DFT results

orthorhombic SrCaRhAgN in Pmmm was studied in optB86b-vdW (remark: doubtful: it includes the strain energy of another functional's geometry), where its mixing energy relative to Ca₂RhAgN and Sr₂RhAgN in the P4/mmm structure equals 16.23 meV atom⁻¹.